First-principles data

BaPd3Bi2 [C2/m, monoclinic] / DFT (r2SCAN) / magnetic moment: 0.00 μB/atom
cubic In2Ge2O7 / hybrid DFT (HSE06) / magnetic moment: 0.00 μB/atom
HfTe4 [P2_1/m, monoclinic] / DFT (r2SCAN) / magnetic moment: 0.00 μB/atom
KBaRhH6 [F-43m, cubic] / DFT (r2SCAN) / magnetic moment: 0.00 μB/atom
Zn2GaAsN4 [Pmn2_1, orthorhombic] / DFT (r2SCAN) / magnetic moment: 0.00 μB/atom
HeLu2Hf2O7 [Fd-3m, cubic] / DFT (r2SCAN) / magnetic moment: 0.00 μB/atom
Sc5SbTe4 [R-3m] / DFT (r2SCAN) / magnetic moment: 0.00 μB/atom
NaSn2P3 [Cmc21] / DFT (r2SCAN) / magnetic moment: 0.00 μB/atom
NH4PbBr3 [Pnma, orthorhombic] / r2SCAN+rVV10 / magnetic moment: 0.00 μB/atom
Ti6ZnSb [Pm-3, cubic] / DFT (r2SCAN) (remark: the magnetic order is undecided) / magnetic moment: 0.15 μB/atom
Li3AlGeO5 [Pna21] / r2SCAN+rVV10 / magnetic moment: 0.00 μB/atom
3C-SiC [F-43m] / r2SCANh / magnetic moment: 0.00 μB/atom
KCu2NbS4 [Ama2] / DFT (r2SCAN) / magnetic moment: 0.00 μB/atom
CaSn3Te4 [R-3m, rhombohedral] / r2SCAN+rVV10 / magnetic moment: 0.00 μB/atom
ordered W0.5Mo0.5O2 [P-1, triclinic] / r2SCAN+rVV10 / magnetic moment: 0.00 μB/atom
fluorite-type SmH2 / DFT (r2SCAN) (remark: 4f moments left out) / magnetic moment: 0.00 μB/atom
dolomite-type SrMg(CO3)2 / DFT (r2SCAN) / magnetic moment: 0.00 μB/atom
cubic pyrochlore Bi2Ti2O7 / hybrid DFT (HSE06) / magnetic moment: 0.00 μB/atom
Ca5Ge3O11 [P-1, triclinic] / r2SCAN+rVV10 / magnetic moment: 0.00 μB/atom
Sc5Pd3 [P6_3/mcm, hexagonal] / DFT (r2SCAN) / magnetic moment: 0.00 μB/atom
La24Al7TiO48 [Cm, monoclinic] / hybrid DFT (HSE06) (remark: the magnetic order is undecided) / magnetic moment: 0.01 μB/atom
Cu6MgO8 [Fm-3m, cubic] / DFT (r2SCAN) (remark: the magnetic order is undecided) / magnetic moment: 0.13 μB/atom
Bi15PdV16O64 [Imm2] / DFT (r2SCAN) (remark: the magnetic order is undecided) / magnetic moment: 0.01 μB/atom
Ta2NbRh3 [Pmma, orthorhombic] / DFT (r2SCAN) / magnetic moment: 0.00 μB/atom